When HfVO₄ (Pmn2₁, No. 31) is calculated with CHGNet 0.3.0 (machine-learned potential), the K_0 is 141 GPa. We ran GFN1-xTB (tight binding) on boron phosphide (P6₃/mmc, No. 194) (+0.5% uniaxial strain along [1-100]) and found that its ΔE vs. the undeformed cell is 0.435 meV atom⁻¹ and its σ (uniaxial, tension positive) is 1.781 GPa. When C40 chromium disilicide (+2.4% uniaxial strain along [0001]) is calculated with PBE, the m_h* (harmonic average over directions) is 1.173 mₑ, the ΔE vs. the undeformed cell is 7.102 meV atom⁻¹ and the σ (uniaxial, tension positive) is 7.943 GPa. Experiment gives unstrained CrSi2 (C40, P6222) a hole mass of 3.2 m_e (density-of-states). When TiSn₂S₃Se₃ (P3m1, No. 156) (-2.4% biaxial strain in the (0001) plane, other dimensions held) is calculated with r2SCAN, the N(E) within ~0.2 eV of E_F is 0.075 states/eV per atom. When a sheet of ZrTiS6 (+3% biaxial strain in its plane) is calculated with HSE06 (remark: doubtful), the valence band maximum below the vacuum level is 6.47 eV. We ran LDA on Cd₂AsI (P3m1, No. 156) and found that its formation energy from the elements is -0.31 eV atom⁻¹. We ran PBEsol on Al₅C₃N (P6₃/mmc, No. 194) (-2% uniaxial strain along [0001]) and found that its mean ε_trans is 0.349 %. We ran PBEsol on Ba₂HfZrO₆ (P4/mmm, No. 123) (remark: without LO-TO splitting) and found that its ω_max(Γ) is 726 cm^-1. When CoBiVO₅ (P1̄, No. 2) is calculated with PBE+U, the magnetic moment per atom is 0.38 μ_B/atom. We ran PBEsol on Al4PAs2Sb (Cm) and found that its formation energy from the elements is -0.36 eV atom⁻¹. We ran PBEsol on Ba₂SbNbTe₆ (P3̄m1, No. 164) (at 3 GPa) and found that its calculated energy gap is 0.00 eV. When Ruddlesden-Popper strontium orthostannate (I4/mmm, No. 139) (-0.5% biaxial strain in the (001) plane) is calculated with PBEsol, the conduction-band effective mass is 0.35 mₑ.